DFT results

crystal & case & method & remark & transition level above valence band of amorphous InGaZnO4 (+2/+1) [eV] \\
\hline
Ga vacancy with added 3 H near the interface of amorphous SiO2 on amorphous InGaZnO4 (model 2) & at a depth of 2.4 Å in amorphous InGaZnO$_{4}$ from interface 1 & DFT (r2SCAN) & one site in one model; a metastable level in HSE06; the glass itself may hold the carrier; includes a wider rearrangement of the stack; the same calculation in HSE06 missed its lab check & 0.82 \\